Simulation summary

Within r2SCAN meta-GGA, the (110) Heusler Cu2MnSn surface is found to have an electron work function of 4.49 eV.

chalcopyrite CdSiAs2 was studied in G0W0@r²SCAN (with r²SCAN's spin-orbit coupling added), where its calculated lowest direct G₀W₀ quasiparticle gap including SOC equals 1.53 eV and its calculated G₀W₀+SOC gap difference Eg(direct) − Eg(fundamental) equals 0.00 eV.

Ag3(SeO4)F [P-43m] was studied in HSE06 hybrid DFT, where its calculated direct band gap equals 2.94 eV.

Within DFT (PBEsol), the (211) surface of Cr3Ge [Pm-3n] (no spin) is found to have an electron work function of 4.50 eV.

cryolite-type Na3CuF6 was studied in G0W0@HSE06, where its spin-conserving Eg^dir (G0W0/HSE06) equals 6.79 eV, its energy separation between spin-up and spin-down conduction band minima from one-shot GW on HSE06 equals 3.59 eV, its QP energy gap Eg from HSE06-based G0W0 equals 6.29 eV and its energy separation between spin-up and spin-down valence band maxima from one-shot GW on HSE06 equals 0.51 eV.

chromium fluoride (CrF5) [Pbcm] (bands: r2scan, kelvin: 600) was studied in r²SCAN+DMFT on the frontier bands at 600 K, where its single-axis instantaneous local moment (frontier-band DMFT) equals 1 μ_B.

Experimentally, Al4C3 (R-3m) has a formation enthalpy of -209 kJ/mol (298 K). Within the RPA on formation and cohesion (on r²SCAN's orbitals), rhombohedral Al4C3 is found to have a formation energy from exact exchange plus RPA correlation (EXX+RPA) of -0.30 eV per atom and a RPA cohesive energy of 5.19 eV per atom.

Within r2SCAN meta-GGA, SrSiF6 [Fm-3m] is found to have a volume per atom of 17.2 A^3/atom.

ScPd6Bi intermetallic [P4/mmm] was studied in r2SCAN meta-GGA, where its density equals 11.28 g/cm³, its formation energy with respect to competing phases equals -3 meV atom⁻¹, its cohesive energy equals 4.43 eV per atom and its total density of states (TDOS) at EF equals 0.23 per eV per atom.

Within r2SCAN meta-GGA, NbNi5 [F-43m] is found to have a bulk elastic modulus of 229 GPa.

Within r2SCAN meta-GGA, NaPF6 [Fm-3m] is found to have a rigidity modulus of 11 GPa and a Young's modulus of elasticity of 29 GPa.

KAl3Si3O10(OH)2 [Cc] was studied in HSE06 hybrid DFT, where its calculated electronic band gap equals 6.70 eV.

Within r2SCAN meta-GGA, FeC2O4·2H2O [C2/c] is found to have an enthalpy of formation of -1.15 eV per atom.

manganese cobalt phosphide (MnCoP2) [Pmc21] was studied in r2SCAN meta-GGA, where its volume per atom equals 11.7 A^3/atom.

Within r²SCAN+rVV10, AlHS [Pnnm] is found to have a density of 1.95 g/cm³, a formation energy with respect to competing phases of 41 meV atom⁻¹ and a cohesive energy of 3.75 eV per atom.

potassium silver iodide (K5AgI4) [I4/mmm] was studied in r2SCAN meta-GGA, where its enthalpy of formation equals -1.32 eV per atom.